DFT results

formula & case & functional & remark & infrared intensity I⊥ (per cell, field perpendicular to the surface plane) [km/mol] \\
\hline
a-SiO2 with 4.1 surface OH sites per nm² & band of the O-H stretch of OH bonded to Hf (the lower in wavenumber of 2 such; one mode per cell) at the reacting site after the step O-H* + O-Hf(OH)3* → (O)2Hf(OH)2* + H2O (earlier: HfCl4 binds at O-H and loses Cl as HCl, then H2O replaces the grafted group's Cl with OH, releasing HCl (three times)), 1.5 nm² supercell & r²SCAN+rVV10 & not checked against measurements; one small patch, and a learned potential made the glass; the product may have lower forms & 4.2 \\